iron(III) oxide (space group R-3c, rhombohedral); PBEsol; electronic density of states near the Fermi level (within about 0.2 eV) 0.800 states/eV per atom; spin polarisation near the Fermi level -97.96 %; largest local spin magnetic moment μ_spin 0.933 Bohr magnetons [observed: ordered moment = 4.9 μB (α, for Fe, 4.2 K)]
Mg2GaAl3O8 (magnesium gallium aluminum oxide) (space group P1, triclinic), Si_Al (site 3 of 3), substitution level 1/6; PBEsol (remark: doubtful: it relaxed to a cell whose proportions differ from the given one's by over 8%); computed largest gap near EF 3.014 eV; computed highest occupied to lowest unoccupied eigenvalue gap 0.000 eV
BaSrPbHfO6 (space group F-43m); optB88-vdW (remark: doubtful: the cell and its end members may not have kept one structure); excess enthalpy over a mechanical mixture of Fm-3m Ba2PbHfO6 and Fm-3m Sr2PbHfO6 3.415 meV per atom
AlW2 (space group Fmmm), (001) surface, 19.6 Å film; PBEsol; surface formation energy 3.90 J m-2
orthorhombic magnesium silicon nitride(010) (space group Pna21, orthorhombic), slab thickness = 6.5 Å; optB88-vdW; electron affinity 2.79 eV
cristobalite-type BAsO4 (space group I-4), (100) surface, 4.6 Å film; PBE0@PBE; computed lowest direct bandgap 5.445 eV
Ag2ReTcO8 (silver rhenium technetium oxide) (space group I-4, tetragonal); PBE; Voigt–Reuss–Hill shear modulus 4.45 GPa; isotropic Young's modulus in the Voigt–Reuss–Hill (VRH) scheme 12.71 GPa; maximum zone-centre phonon frequency ω_max of the modelled cell 928.3 cm⁻¹; excess enthalpy over a mechanical mixture of I41/a AgTcO4 and I41/a AgReO4 0.109 meV per atom; ν_VRH 0.428; vL (polycrystal) 2.452 km s⁻¹
Sn3SSe5, P_Se (site 4 of 5) in a sheet, substitution level 1/15; PBEsol (remark: doubtful: the moment doesn't fit the electron count, so bands are partly filled on this k-mesh); total spin moment per cell 0.545 Bohr magnetons; largest local spin magnetic moment μ_spin 0.092 Bohr magnetons
Sc2AlGaN4 (space group Cm); PBE; volume 10.4 A^3/atom
CdO (space group Fm-3m), neutral O vacancy, 32-atom cell, O-rich; PBEsol; E_form 2.72 eV
Fe2CoCu (space group Pmmm); SevenNet-l3i5 (machine-learned potential); Voigt–Reuss–Hill shear modulus 57.24 GPa; isotropic Young's modulus in the Voigt–Reuss–Hill (VRH) scheme 158.9 GPa
Co-Fe compound CoFe2 (space group Cmmm, orthorhombic), (010) face, slab thickness = 5.9 Å; PET-OMat-S (machine-learned potential); surface formation energy 2.39 J m-2
Mg3F2Br4(100) (space group I4/mmm, tetragonal), slab thickness = 7.7 Å; PBEsol; surface formation energy 0.12 J m-2
InGaAl2N4 (indium gallium aluminum nitride) (space group Pm, monoclinic), Ge_Ga, substitution level 1/4; SevenNet-l3i5+D3(BJ) (machine-learned potential); substitution energy 0.78 eV
PdNi2 (space group P-3m1), (11-20) surface, 4.0 Å film; PET-OMat-S (machine-learned potential); surface formation energy 1.86 J m-2
HfTiSi4 (hafnium titanium silicide) (space group Amm2, orthorhombic), (010) face, slab thickness = 3.6 Å; r²SCAN; surface formation energy 2.04 J m-2